With HSE06, we obtain for F on O's site next to interstitial H in monoclinic HfO2 (P21/c) (charge +1, spin 1/2, on the O site with 3 Hf at a mean 2.08 Å, about C1 symmetry, nucleus: Hf with 7 O at 2.05 to 2.27 Å, 5.66 Å from the atom with the most spin) (remark: hardly checked against measurements for such a metal; this charge is never the stable one; the orbital term is left out, and may be large; the isotropic part lacks core polarization) an isotropic ¹⁷⁷Hf hyperfine coupling a of 16.2 MHz and an axial ¹⁷⁷Hf hyperfine coupling b (A∥ = a + 2b) of -0.40 MHz.